When Se_As–Hᵢ in zinc-blende gallium monoarsenide (F-43m, No. 216) (trigonal C_3v center, charge q = 0) is calculated with r²SCAN, the H-Ga bond distance at the defect in the 64-site cell with one k-point is 1.610 Å and the net spin magnetic moment is 0 μB.